Computed values

TaRhAl₂ (space group P4/mmm, #123) | r2SCAN | elastic constant C11 348 GPa | elastic constant C12 90.5 GPa | elastic constant C13 142 GPa | elastic constant C33 243 GPa | elastic constant C44 136 GPa | elastic constant C66 70.8 GPa
Cd3ZnTe4 (space group I-42m) | HSE06 | calculated bandgap 1.71 eV
Cs₂Ca₂BiSb (space group P4mm, #99) | r²SCAN+rVV10 | mean atomic volume 43.5 Å3/atom
Ba₂BiAs (space group Cmcm, #63) | r²SCAN+rVV10 | imaginary part of the interband dielectric function at 0.5 eV 4.2 | imaginary part of the interband dielectric function at 0.75 eV 5.8 | imaginary part of the interband dielectric function at 1 eV 4.9 | imaginary part of the interband dielectric function at 1.25 eV 4.3 | imaginary part of the interband dielectric function at 1.5 eV 5.0 | imaginary part of the interband dielectric function at 2 eV 5.8
Zn₂PaPuO₈ (space group Cmmm, #65) | r2SCAN | site-projected magnetic moment of Pu 1.03 μB
Sc4Sb2AsSe (space group P2/m) | r2SCAN | ⟨V_Bader⟩(Sc) 11.8 Å³ | ⟨V_Bader⟩(Sb) 36.6 Å³ | ⟨V_Bader⟩(As) 31.8 Å³ | ⟨V_Bader⟩(Se) 30.7 Å³
LiGaNpCl₆ (space group P4₂nm, #102) | r²SCAN+U | μ0M 0.14 T
CdZn₂S₃ (space group Cc, #9) | r2SCAN | average Cd Bader charge 0.93 e | average Zn Bader charge 0.97 e | average S Bader charge -0.96 e
Ba₂AsN₂ (space group C2/m, #12) | r²SCAN+rVV10 | me* at 16° from [101] 0.35 m₀ | b-axis electron effective mass 0.57 m₀ | me* at 11° from [101̄] 3.4 m₀
PrBO3 (space group Pnma) | r2SCAN | DOS effective mass md* of the conduction band 3.7 m₀ | effective density of states in the conduction band at room temperature 1.8e+20 cm^-3 | energy separation to the next conduction band 0.00 eV | effective mass (holes) 1.3 m₀ | valence-band density-of-states effective mass 3.5 m₀ | valence band effective density of states Nv at room temperature 1.7e+20 cm^-3
Ni2Pt3Ga3 (space group P63/mcm) | r2SCAN | Ni–Ni nearest-neighbor distance 2.48 Å | shortest Ni–Ga distance 2.50 Å | shortest Pt–Ga distance 2.51 Å
MgMnTiS₄ (space group Imma, #74) | r2SCAN | shear modulus G 24.3 GPa | Young's modulus 65.6 GPa | ν 0.35 | ρ 3.03 g/cc | bulk modulus 73.5 GPa | universal anisotropic index 1.7
Ca₂MgZn₂ (space group C2/c, #15) | r2SCAN | Ca-3d N(EF) per eV per Ca atom 0.68 | Zn-3d N(EF) per eV per Zn atom 0.005
Pd₃Pt (space group Cmmm, #65) | r2SCAN | Pd–Pd nearest-neighbor distance 2.76 Å | Pt–Pt nearest-neighbor distance 2.76 Å
C₁₈H₁₈BNO (space group P1̄, #2) | r²SCAN+rVV10 | C 2p orbital occupancy per atom 2.8 | normalized first moment of the occupied C 2p projected density of states about the VBM -4.95 eV | H 1s orbital occupancy per atom 0.7 | normalized first moment of the occupied H 1s projected density of states about the VBM -6.15 eV | B 2p orbital occupancy per atom 1.9 | normalized first moment of the occupied B 2p projected density of states about the VBM -3.86 eV
Cu₃TiTe₃Se (space group R3m, #160) | r²SCAN+rVV10 | ΔEf -0.43 eV/atom
Cs₂Pd(SeO₃)₂ (space group C2/m, #12) | r2SCAN | E above hull 52 meV per atom | cohesive energy 3.68 eV/atom | ρ 4.36 g/cc
Ca₂AuZn₂P₃ (space group P6₃/mmc, #194) | r2SCAN | shortest Au–P distance 2.39 Å | shortest Zn–P distance 2.48 Å | shortest Ca–P distance 2.97 Å
RhPt₃Al₂ (space group Pmc2₁, #26) | r2SCAN | ⟨V_Bader⟩(Rh) 17.1 Å³ | ⟨V_Bader⟩(Pt) 19.8 Å³ | ⟨V_Bader⟩(Al) 4.7 Å³
Nb6MoRu5 (space group Immm) | r2SCAN | free-carrier plasma energy without interband screening 3.84 eV | lowest principal unscreened plasma frequency 3.34 eV | energy of the lowest plasmon mode 10.58 eV | solar-weighted absorptance of an optically thick sample 37 % | T_lum (film thickness 10 nm) 11 % | spectral extent of optical hyperbolicity 0.00 eV
Pd₁₄AuIn (space group Amm2, #38) | r2SCAN | DOS at the Fermi level 1.14 per eV per atom
YNi5P3 (space group Cmcm) | r2SCAN | ΔEf -0.83 eV/atom
Ba₂AuP (space group Fm3̄m, #225) | r²SCAN+rVV10 | E above hull 33 meV per atom | cohesive energy 4.01 eV/atom | ρ 6.97 g/cc | DFT+SOC formation energy -1.038 eV/atom
Ca₁₀Ge₆F (space group I4̄2m, #121) | r2SCAN | bare plasma frequency ωpl 0.95 eV | √⟨v_F²⟩ 1.07 ×10⁵ m/s | λ × ρ0 65.6 ×10⁻¹⁶ Ω m² | ħω_p,min 0.84 eV | ωp,max 1.15 eV | ρλ product along the best axis 46.5 ×10⁻¹⁶ Ω m²